Task: estimate the DFT-r2SCAN result for Ir-site Ru at the [1-10] symmetric tilt Σ3 (112) grain boundary in CsCl-type IrAl (solute at the most compressed Ir site of the GB, 1 atom per 0.88 nm²) (remark: not checked against measurements).
Answer: solute segregation energy, referenced to a substitutional site in bulk IrAl (negative values favour segregation) 0.17 eV

Task: estimate the RPBE result for S substituting for Ir at the metastable form of the coincidence interface of IrAl(110) with O-terminated α-quartz SiO2(0001) (one solute per 1.27 nm² of interface, lattice-matched at 10:6 surface cells with a 0° twist, mismatch strain of 1.4% and -0.6% taken up by SiO2) (remark: not checked against measurements; an idealized interface, with no sites tried inside the SiO2; the partner has distorted; the clean interface may be only metastable).
Answer: impurity segregation energy at the most favourable site with respect to a substitutional lattice site in bulk IrAl (negative = exothermic) -4.34 eV

Task: estimate the DFT-r2SCAN result for S occupying Al sites at the coincidence-lattice interface of IrAl(110) against Ta-terminated TaN(0001) (WC structure) (substituting for Al 1.2 Å from the interface plane, one solute atom per 1.14 nm², matched at 9:16 surface cells, rotated by 5.9°, TaN strained by -0.4% and -4.2%) (remark: not checked against measurements; an idealized interface, with no sites tried inside the TaN).
Answer: solute segregation energy, referenced to a substitutional site in bulk IrAl (negative values favour segregation) -2.26 eV